Simulation summary

PBE0@PBE predicts that the (010) facet of ordered GeS₀.₂Se₀.₂Te₀.₆ in Cm (t_film = 4.1 Å) has a computed smallest direct gap of 2.176 eV.

r2SCAN predicts that a neutral Ti antisite on the Ba site (Ti_Ba) in Ba₂O₆SnTi in Fm3̄m (30-atom host supercell) has a computed widest gap near the Fermi level of 2.681 eV and a computed gap between filled and empty levels of 0.045 eV.